Simulation summary

tetragonal SrVNiAs₂ (I4̄m2, No. 119) by DFT-r2SCAN (remark: without LO-TO splitting) => highest zone-center phonon frequency 317 cm⁻¹